DFT results

| crystal | space group | system | method | remark | result |
|---|---|---|---|---|---|
| hexagonal Zr₄NiC₃ | #194 | P substituting for C (P(C)) (site 1 of 2), 1/18 substitution | DFT-r2SCAN | - | density of states within about 0.4 eV of the Fermi energy 0.314 states/eV per atom |
| hexagonal BaPt₂Au₃ | #191 | - | DFT-HSE06 | - | atomic volume 21.0 Å^3/atom |
| tetragonal MgZr₅Zn₄ | #123 | (101) facet, 6.5 Å thick film | DFT-PBEsol | - | surface energy per unit area 1.78 J/m² |
| orthorhombic In₃TaO₄ | #44 | - | DFT-HSE06 | doubtful: it relaxed to a cell whose proportions differ from the given one's by over 8% | calculated energy band gap 2.06 eV |
| trigonal Sr₆IrPt | #163 | neutral Sr-on-Pt antisite (Sr(Pt)), supercell size: 32 atoms, reference: pure elements | DFT (LDA) | doubtful: it includes the strain energy of another functional's geometry | E_f 2.06 eV |
| Li5CuO4 | - | (100) film, about 10 Å thick (on the ordered crystal's own axes), with Na for the outermost Li | HISS | - | calculated energy band gap 2.63 eV |
| tetragonal SrAu₂Al₂ | #139 | (100) facet, 4.3 Å thick film | DFT-HSE06 | doubtful: it includes the strain energy of another functional's geometry | surface energy per unit area 1.07 J/m² |
| PtPd3 | P-6m2 | (11-20) surface, 5.5 Å film | DFT-r2SCAN | - | surface energy per unit area 1.87 J/m² |
| BaGeAs | - | (11-20) film, about 9 Å thick, with Al for the outermost As | MS1 | - | density of states within about 0.2 eV of the Fermi energy 0.482 states/eV per atom |
| Mg2Pt3Ga2 | R-3m | - | DFT-r2SCAN | - | unit-cell parameter a 4.322 Å; c-axis lattice parameter 21.30 Å |
| monoclinic Co₂Pt₂NiAl | #12 | (010) facet, 5.5 Å thick film | DFT-r2SCAN | - | density of states within about 0.2 eV of the Fermi energy 0.690 states/eV per atom; degree of spin polarisation around E_F -48.08 %; largest on-site spin moment 2.068 Bohr magnetons |
| tetragonal NbV₄Fe₅ | #123 | - | PET-OMat-S (machine-learned potential) | - | K_0 206 GPa |
| TiNiGe | - | (110) film, approximately 8 Å thick, indexed in the ordered unit cell, with Si on the outermost Ge sites | HSE12s | - | CBM depth below vacuum 3.74 eV |
| HfO | P-62m | - | DFT-PBEsol | - | calculated energy band gap 0.00 eV |
| Heusler GdCu₂In | - | (110) facet, 7.0 Å thick film | DFT-HSE06 | - | magnetic moment 1.90 μ_B/atom |
| monoclinic Cd₂Zn₃S₅ | #8 | (010) facet, 3.9 Å thick film | DFT-HSE06 | - | calculated energy band gap 3.52 eV |
| orthorhombic Y₂Cu₄GaAl₃ | #21 | - | DFT-r2SCAN | - | density of states within about 0.4 eV of the Fermi energy 0.449 states/eV per atom |
| orthorhombic Ti₃SnN | #63 | neutral Sn monovacancy (V(Sn)), 30-atom simulation cell | TASK | - | density of states within about 0.4 eV of the Fermi energy 0.618 states/eV per atom |
| monoclinic Au₆Sn₂Bi | #15 | - | DFT-r2SCAN | - | ΔE_f 0.00 eV atom⁻¹ |
| triclinic Nb₂W₂S₇Se | #1 | - | DFT-r2SCAN | - | density of states within about 0.4 eV of the Fermi energy 0.448 states/eV per atom |
| 16H polytype of CdI2 | P63mc | sheet, 2 layers | rVV10 | - | CBM depth below vacuum 4.22 eV |
| UCuAs2 | P4/nmm | Li substituting for Cu, 1 in 8 | MACE-MPA-0 (machine-learned potential) | - | ΔE_sub -0.72 eV |
| rhombohedral PtPdNi₂ | #166 | - | SevenNet-0 (machine-learned potential) | - | lowest q = 0 optical phonon frequency ν_opt (minus sign if imaginary) 52.17 cm^-1 |
| PtS₂ | - | neutral Pt-on-S antisite (Pt(S)) in a sheet, 36-atom simulation cell | mBEEF | doubtful | ionization potential (IP) 6.58 eV |